Simulation summary

C14H10ClN3S (P-1) / r2SCAN+rVV10 shifted to the HSE06 gap / photon energy at which the direct absorption coefficient reaches 1 μm⁻¹ 4.06 eV / calculated E_onset − Eg 0.00 eV / photon energy at which the direct absorption coefficient reaches 10 μm⁻¹ 4.20 eV / direct contribution to the absorption coefficient at 589 nm 0.00 per μm / ideal solar cell efficiency for a 0.5 μm thick absorber with direct absorption only 0.0 %
sodium tetratungstate (C2/m) / r2SCAN shifted to the HSE06 gap / photon energy at which the direct absorption coefficient reaches 1 μm⁻¹ 3.48 eV / calculated E_onset − Eg 0.93 eV / photon energy at which the direct absorption coefficient reaches 10 μm⁻¹ 3.54 eV / direct contribution to the absorption coefficient at 589 nm 0.00 per μm / ideal solar cell efficiency for a 0.5 μm thick absorber with direct absorption only 1.0 %
Ca7NbSi4O17F (Pc) / r2SCAN shifted to the HSE06 gap / photon energy at which the direct absorption coefficient reaches 1 μm⁻¹ 5.79 eV / calculated E_onset − Eg 0.20 eV / photon energy at which the direct absorption coefficient reaches 10 μm⁻¹ 6.37 eV / direct contribution to the absorption coefficient at 589 nm 0.00 per μm / ideal solar cell efficiency for a 0.5 μm thick absorber with direct absorption only 0.0 %
C15H17NO (P21) / r2SCAN+rVV10 shifted to the HSE06 gap / photon energy at which the direct absorption coefficient reaches 1 μm⁻¹ 4.89 eV / calculated E_onset − Eg 0.06 eV / photon energy at which the direct absorption coefficient reaches 10 μm⁻¹ 5.10 eV / direct contribution to the absorption coefficient at 589 nm 0.00 per μm / ideal solar cell efficiency for a 0.5 μm thick absorber with direct absorption only 0.0 %
NbB5O10 (P21/c) / r2SCAN shifted to the HSE06 gap / photon energy at which the direct absorption coefficient reaches 1 μm⁻¹ 5.20 eV / calculated E_onset − Eg 0.00 eV / photon energy at which the direct absorption coefficient reaches 10 μm⁻¹ 5.29 eV / direct contribution to the absorption coefficient at 589 nm 0.00 per μm / ideal solar cell efficiency for a 0.5 μm thick absorber with direct absorption only 0.0 %
C7H7NO4 (Pna21) / r2SCAN+rVV10 shifted to the HSE06 gap / photon energy at which the direct absorption coefficient reaches 1 μm⁻¹ 3.13 eV / calculated E_onset − Eg 0.02 eV / photon energy at which the direct absorption coefficient reaches 10 μm⁻¹ 3.28 eV / direct contribution to the absorption coefficient at 589 nm 0.00 per μm / ideal solar cell efficiency for a 0.5 μm thick absorber with direct absorption only 2.7 %
RbLiHgF4 (P21/m) / r2SCAN shifted to the HSE06 gap / photon energy at which the direct absorption coefficient reaches 1 μm⁻¹ 5.20 eV / calculated E_onset − Eg 0.69 eV / photon energy at which the direct absorption coefficient reaches 10 μm⁻¹ 5.62 eV / direct contribution to the absorption coefficient at 589 nm 0.00 per μm / ideal solar cell efficiency for a 0.5 μm thick absorber with direct absorption only 0.0 %
K2InCl4F (P4/mmm) / r2SCAN+rVV10 shifted to the HSE06 gap / photon energy at which the direct absorption coefficient reaches 1 μm⁻¹ 5.33 eV / calculated E_onset − Eg 0.47 eV / photon energy at which the direct absorption coefficient reaches 10 μm⁻¹ 6.84 eV / direct contribution to the absorption coefficient at 589 nm 0.00 per μm / ideal solar cell efficiency for a 0.5 μm thick absorber with direct absorption only 0.0 %
RbYFeBr6 (C2) / r2SCAN+U+rVV10 shifted to the HSE06 gap / photon energy at which the direct absorption coefficient reaches 1 μm⁻¹ 4.24 eV / calculated E_onset − Eg 0.41 eV / photon energy at which the direct absorption coefficient reaches 10 μm⁻¹ 5.09 eV / direct contribution to the absorption coefficient at 589 nm 0.00 per μm / ideal solar cell efficiency for a 0.5 μm thick absorber with direct absorption only 0.0 %
KCuF3 (P4/mbm) / r2SCAN shifted to the HSE06 gap / photon energy at which the direct absorption coefficient reaches 1 μm⁻¹ 4.46 eV / calculated E_onset − Eg 0.04 eV / photon energy at which the direct absorption coefficient reaches 10 μm⁻¹ 4.46 eV / direct contribution to the absorption coefficient at 589 nm 0.00 per μm / ideal solar cell efficiency for a 0.5 μm thick absorber with direct absorption only 0.0 %
NaMgAlCl6 (P-31c) / r2SCAN shifted to the HSE06 gap / photon energy at which the direct absorption coefficient reaches 1 μm⁻¹ 6.60 eV / calculated E_onset − Eg 0.15 eV / photon energy at which the direct absorption coefficient reaches 10 μm⁻¹ 6.99 eV / direct contribution to the absorption coefficient at 589 nm 0.00 per μm / ideal solar cell efficiency for a 0.5 μm thick absorber with direct absorption only 0.0 %
RbNaNpCl6 (P-31c) / r2SCAN+rVV10 shifted to the HSE06 gap / photon energy at which the direct absorption coefficient reaches 1 μm⁻¹ 3.77 eV / calculated E_onset − Eg 0.05 eV / photon energy at which the direct absorption coefficient reaches 10 μm⁻¹ 4.96 eV / direct contribution to the absorption coefficient at 589 nm 0.00 per μm / ideal solar cell efficiency for a 0.5 μm thick absorber with direct absorption only 0.2 %
Tl3In(AsO4)2 (C2/m) / r2SCAN shifted to the HSE06 gap / photon energy at which the direct absorption coefficient reaches 1 μm⁻¹ 3.76 eV / calculated E_onset − Eg 0.07 eV / photon energy at which the direct absorption coefficient reaches 10 μm⁻¹ 4.04 eV / direct contribution to the absorption coefficient at 589 nm 0.00 per μm / ideal solar cell efficiency for a 0.5 μm thick absorber with direct absorption only 0.4 %
KLiLa2Br8 (P2/m) / r2SCAN+rVV10 shifted to the HSE06 gap / photon energy at which the direct absorption coefficient reaches 1 μm⁻¹ 4.80 eV / calculated E_onset − Eg 0.14 eV / photon energy at which the direct absorption coefficient reaches 10 μm⁻¹ 5.02 eV / direct contribution to the absorption coefficient at 589 nm 0.00 per μm / ideal solar cell efficiency for a 0.5 μm thick absorber with direct absorption only 0.0 %
GdBi3O4Cl4 (Pmm2) / r2SCAN+rVV10 shifted to the HSE06 gap / photon energy at which the direct absorption coefficient reaches 1 μm⁻¹ 4.17 eV / calculated E_onset − Eg 0.38 eV / photon energy at which the direct absorption coefficient reaches 10 μm⁻¹ 5.07 eV / direct contribution to the absorption coefficient at 589 nm 0.00 per μm / ideal solar cell efficiency for a 0.5 μm thick absorber with direct absorption only 0.0 %
RbAg2PO4 (I-42m) / r2SCAN shifted to the HSE06 gap / photon energy at which the direct absorption coefficient reaches 1 μm⁻¹ 4.02 eV / calculated E_onset − Eg 1.37 eV / photon energy at which the direct absorption coefficient reaches 10 μm⁻¹ 5.73 eV / direct contribution to the absorption coefficient at 589 nm 0.00 per μm / ideal solar cell efficiency for a 0.5 μm thick absorber with direct absorption only 0.2 %
In2(C2O4)(SeO3)2·4H2O (P-1) / r2SCAN+rVV10 shifted to the HSE06 gap / photon energy at which the direct absorption coefficient reaches 1 μm⁻¹ 5.33 eV / calculated E_onset − Eg 0.24 eV / photon energy at which the direct absorption coefficient reaches 10 μm⁻¹ 6.17 eV / direct contribution to the absorption coefficient at 589 nm 0.00 per μm / ideal solar cell efficiency for a 0.5 μm thick absorber with direct absorption only 0.0 %
NaMnBO3 (C2/c) / r2SCAN+U shifted to the HSE06 gap / photon energy at which the direct absorption coefficient reaches 1 μm⁻¹ 5.46 eV / calculated E_onset − Eg 1.16 eV / photon energy at which the direct absorption coefficient reaches 10 μm⁻¹ 6.02 eV / direct contribution to the absorption coefficient at 589 nm 0.00 per μm / ideal solar cell efficiency for a 0.5 μm thick absorber with direct absorption only 0.0 %
NaBa4Al2B8O18Br3 (P42nm) / r2SCAN shifted to the HSE06 gap / photon energy at which the direct absorption coefficient reaches 1 μm⁻¹ 6.07 eV / calculated E_onset − Eg 1.07 eV / photon energy at which the direct absorption coefficient reaches 10 μm⁻¹ 7.06 eV / direct contribution to the absorption coefficient at 589 nm 0.00 per μm / ideal solar cell efficiency for a 0.5 μm thick absorber with direct absorption only 0.0 %
Ca3Ga2O6 (I4/mmm) / r2SCAN shifted to the HSE06 gap / photon energy at which the direct absorption coefficient reaches 1 μm⁻¹ 4.18 eV / calculated E_onset − Eg 0.88 eV / photon energy at which the direct absorption coefficient reaches 10 μm⁻¹ 6.02 eV / direct contribution to the absorption coefficient at 589 nm 0.00 per μm / ideal solar cell efficiency for a 0.5 μm thick absorber with direct absorption only 0.0 %
LiBH3 (C2/m) / r2SCAN shifted to the HSE06 gap / photon energy at which the direct absorption coefficient reaches 1 μm⁻¹ 6.76 eV / calculated E_onset − Eg 0.53 eV / photon energy at which the direct absorption coefficient reaches 10 μm⁻¹ 6.96 eV / direct contribution to the absorption coefficient at 589 nm 0.00 per μm / ideal solar cell efficiency for a 0.5 μm thick absorber with direct absorption only 0.0 %
HgN2Br2 (C2/m) / r2SCAN+rVV10 shifted to the HSE06 gap / photon energy at which the direct absorption coefficient reaches 1 μm⁻¹ 4.41 eV / calculated E_onset − Eg 0.38 eV / photon energy at which the direct absorption coefficient reaches 10 μm⁻¹ 4.68 eV / direct contribution to the absorption coefficient at 589 nm 0.00 per μm / ideal solar cell efficiency for a 0.5 μm thick absorber with direct absorption only 0.0 %
monoclinic praseodymium scandium borate / r2SCAN shifted to the HSE06 gap (remark: 4f levels left out) / photon energy at which the direct absorption coefficient reaches 1 μm⁻¹ 6.63 eV / calculated E_onset − Eg 0.17 eV / photon energy at which the direct absorption coefficient reaches 10 μm⁻¹ 6.94 eV / direct contribution to the absorption coefficient at 589 nm 0.00 per μm / ideal solar cell efficiency for a 0.5 μm thick absorber with direct absorption only 0.0 %
KYHg2F8 (Pmmm) / r2SCAN shifted to the HSE06 gap / photon energy at which the direct absorption coefficient reaches 1 μm⁻¹ 4.87 eV / calculated E_onset − Eg 0.74 eV / photon energy at which the direct absorption coefficient reaches 10 μm⁻¹ 5.75 eV / direct contribution to the absorption coefficient at 589 nm 0.00 per μm / ideal solar cell efficiency for a 0.5 μm thick absorber with direct absorption only 0.0 %
GaNbO4 (Pnc2) / r2SCAN shifted to the HSE06 gap / photon energy at which the direct absorption coefficient reaches 1 μm⁻¹ 4.84 eV / calculated E_onset − Eg 0.14 eV / photon energy at which the direct absorption coefficient reaches 10 μm⁻¹ 5.00 eV / direct contribution to the absorption coefficient at 589 nm 0.00 per μm / ideal solar cell efficiency for a 0.5 μm thick absorber with direct absorption only 0.0 %
TlSc3(BO3)4 (R32) / r2SCAN shifted to the HSE06 gap / photon energy at which the direct absorption coefficient reaches 1 μm⁻¹ 3.13 eV / calculated E_onset − Eg 0.31 eV / photon energy at which the direct absorption coefficient reaches 10 μm⁻¹ 3.84 eV / direct contribution to the absorption coefficient at 589 nm 0.00 per μm / ideal solar cell efficiency for a 0.5 μm thick absorber with direct absorption only 3.7 %
C8H10O4 (P21/c) / r2SCAN+rVV10 shifted to the HSE06 gap / photon energy at which the direct absorption coefficient reaches 1 μm⁻¹ 2.87 eV / calculated E_onset − Eg 0.00 eV / photon energy at which the direct absorption coefficient reaches 10 μm⁻¹ 2.91 eV / direct contribution to the absorption coefficient at 589 nm 0.00 per μm / ideal solar cell efficiency for a 0.5 μm thick absorber with direct absorption only 6.1 %
C28H26N4NiS4 (P-1) / r2SCAN+rVV10 shifted to the HSE06 gap / photon energy at which the direct absorption coefficient reaches 1 μm⁻¹ 3.66 eV / calculated E_onset − Eg 0.18 eV / photon energy at which the direct absorption coefficient reaches 10 μm⁻¹ 4.05 eV / direct contribution to the absorption coefficient at 589 nm 0.00 per μm / ideal solar cell efficiency for a 0.5 μm thick absorber with direct absorption only 0.9 %
C10H10CdCl4N2 (C2/c) / r2SCAN+rVV10 shifted to the HSE06 gap / photon energy at which the direct absorption coefficient reaches 1 μm⁻¹ 2.99 eV / calculated E_onset − Eg 0.06 eV / photon energy at which the direct absorption coefficient reaches 10 μm⁻¹ 3.23 eV / direct contribution to the absorption coefficient at 589 nm 0.00 per μm / ideal solar cell efficiency for a 0.5 μm thick absorber with direct absorption only 4.5 %
SrPbMo2O8 (I-4m2) / r2SCAN shifted to the HSE06 gap / photon energy at which the direct absorption coefficient reaches 1 μm⁻¹ 4.99 eV / calculated E_onset − Eg 0.14 eV / photon energy at which the direct absorption coefficient reaches 10 μm⁻¹ 5.00 eV / direct contribution to the absorption coefficient at 589 nm 0.00 per μm / ideal solar cell efficiency for a 0.5 μm thick absorber with direct absorption only 0.0 %
Pb2SnCl8 (C2/m) / r2SCAN+rVV10 shifted to the HSE06 gap / photon energy at which the direct absorption coefficient reaches 1 μm⁻¹ 3.48 eV / calculated E_onset − Eg 0.03 eV / photon energy at which the direct absorption coefficient reaches 10 μm⁻¹ 3.80 eV / direct contribution to the absorption coefficient at 589 nm 0.00 per μm / ideal solar cell efficiency for a 0.5 μm thick absorber with direct absorption only 1.4 %
C9H13Ga (P-1) / r2SCAN+rVV10 shifted to the HSE06 gap / photon energy at which the direct absorption coefficient reaches 1 μm⁻¹ 4.61 eV / calculated E_onset − Eg 0.16 eV / photon energy at which the direct absorption coefficient reaches 10 μm⁻¹ 4.83 eV / direct contribution to the absorption coefficient at 589 nm 0.00 per μm / ideal solar cell efficiency for a 0.5 μm thick absorber with direct absorption only 0.0 %